formula & space group & case & observed & method & remark & surface energy [J/m2] \\
\hline
fcc copper(1 1 0) surface & - & 3.8-Å-thick slab & Cu (Fm-3m): mean surface energy = 1.6 J/m² (solid just below melting point, approximate) & DFT-LDA & doubtful: it includes the strain energy of another functional's geometry & 2.1 \\
ScMo$_{2}$Ga$_{4}$(1 0 1) surface & No. 139 & 8.2-Å-thick slab & - & DFT (PBE) & doubtful: it includes the strain energy of another functional's geometry & 1.2 \\
Ru2ZnGe & P4/mmm & (110) surface, 4.2 Å film & - & vdW-DF-cx & doubtful: it includes the strain energy of another functional's geometry & 2.1 \\
ScHfSi & P63/mmc & (10-10) surface, 4.0 Å film & - & DFT (PBE) & doubtful: it includes the strain energy of another functional's geometry & 1.5 \\
trirutile-type magnesium tantalate(0 0 1) surface & - & 9.2-Å-thick slab & - & PET-OMat-S+D3(BJ) (machine-learned potential) & - & 2.2 \\
zinc blende cadmium sulfide(1 1 0) surface & - & 8.2-Å-thick slab & - & Stillinger-Weber (force field) & - & 0.9 \\
GeZrO$_{4}$(0 1 0) surface & No. 65 & 10.0-Å-thick slab & - & DFT (PBEsol) & - & 1.3 \\
CaCdF$_{4}$(1 0 0) surface & No. 12 & 18.7-Å-thick slab & - & PBEsol+D3 & doubtful: it includes the strain energy of another functional's geometry & 0.7 \\
TiWO$_{5}$(1 0 0) surface & No. 31 & 5.7-Å-thick slab & - & MACE-MPA-0 (machine-learned potential) & - & 0.6 \\
HfNb$_{2}$VC$_{4}$(11-20) surface & No. 160 & 4.7-Å-thick slab & - & PET-MAD-S 1.6 (machine-learned potential) & - & 3.6 \\
titanium diantimonide (TiSb$_{2}$) & No. 140 & (1 0 1) facet, 6.5-Å-thick slab & - & PET-OMAD-S (machine-learned potential) & - & 1.0 \\
NiAl$_{6}$(11-20) surface & No. 166 & 7.0-Å-thick slab & - & DFT (r2SCAN) & doubtful: it includes the strain energy of another functional's geometry & 1.2 \\
LaNiBN(1 0 0) surface & No. 129 & 7.4-Å-thick slab & - & SevenNet-l3i5 (machine-learned potential) & - & 1.3 \\
full-Heusler VMn$_{2}$Al(1 1 0) surface & - & 8.1-Å-thick slab & - & MACE-MPA-0 (machine-learned potential) & - & 2.3 \\
CuPt-ordered InGaAs$_{2}$(11-20) surface & - & 10.6-Å-thick slab & - & PET-OMat-S (machine-learned potential) & - & 0.4 \\
molybdenum diphosphide (MoP$_{2}$) & No. 36 & (0 1 0) facet, 22.3-Å-thick slab & - & DFT (r2SCAN) & - & 1.4 \\
GaAlO$_{3}$(11-20) surface & No. 161 & 9.8-Å-thick slab & - & PBE+D3(BJ) & doubtful: it includes the strain energy of another functional's geometry & 2.1 \\
ZrTaC$_{2}$(1 1 0) surface & No. 123 & 9.2-Å-thick slab & - & PET-OMAD-S (machine-learned potential) & - & 1.7 \\
NaCl-type scandium antimonide(0 0 1) surface & - & 14.7-Å-thick slab & - & DFT (PBEsol) & doubtful: it includes the strain energy of another functional's geometry & 0.7 \\
fcc cobalt(1 1 1) surface & - & 12.2-Å-thick slab & Co (Fm-3m): mean surface energy = 2.282 J/m² (high temperature, near melting point) & DFT-LDA & doubtful: it includes the strain energy of another functional's geometry & 2.6 \\
SnHfO$_{4}$(1 0 0) surface & No. 65 & 10.2-Å-thick slab & - & DFT (PBEsol) & - & 1.1 \\
cassiterite (tin dioxide) & - & (1 0 0) facet, 9.5-Å-thick slab & - & DFT (PBEsol) & - & 1.3 \\
corundum-type In2O3 & R-3c & (0001) surface, 9.8 Å film & - & PET-MAD-S 1.6 (machine-learned potential) & - & 1.4 \\
lutetium monotelluride (LuTe) & No. 194 & (10-10) facet, 10.4-Å-thick slab & - & DFT (PBEsol) & - & 0.7 \\
L12 NbCo$_{3}$(1 1 1) surface & - & 6.2-Å-thick slab & - & SevenNet-l3i5 (machine-learned potential) & - & 1.8 \\
Nb$_{3}$S$_{4}$(0001) surface & No. 176 & 5.0-Å-thick slab & - & r2SCAN+SOC & doubtful: it includes the strain energy of another functional's geometry & 1.1 \\
CdSnPAs & R3m & (11-20) surface, 6.4 Å film & - & PET-MAD-S 1.6 (machine-learned potential) & - & 0.6 \\
Ga$_{3}$NSb$_{2}$(1 0 0) surface & No. 119 & 5.8-Å-thick slab & - & MACE-MPA-0 (machine-learned potential) & - & 0.3 \\
millerite (nickel(II) sulfide) & No. 160 & (11-20) facet, 9.4-Å-thick slab & - & DFT (r2SCAN) & - & 0.7 \\
zinc blende boron arsenide(1 1 0) surface & - & 20.4-Å-thick slab & - & DFT (PBE) & - & 1.5 \\
VGeO$_{4}$(1 0 0) surface & No. 65 & 12.7-Å-thick slab & - & MACE-MPA-0 (machine-learned potential) & - & 0.7 \\
AuCuSn$_{2}$(10-10) surface & No. 164 & 3.7-Å-thick slab & - & DFT (PBE) & - & 0.5 \\